[DFT (r2SCAN)] Cu₂Cd₅InS₈ (copper cadmium indium sulfide) [#6]: ρ = 4.74 g/cm³, energy relative to competing phases = 42 meV per atom, cohesive energy per atom = 3.11 eV per atom, DOS(EF) = 0.42 per eV per atom
[DFT (r2SCAN)] Ta11TcGe24 [Pmmm]: ρ = 11.08 g/cm³, energy relative to competing phases = 79 meV per atom, cohesive energy per atom = 5.33 eV per atom, DOS(EF) = 0.24 per eV per atom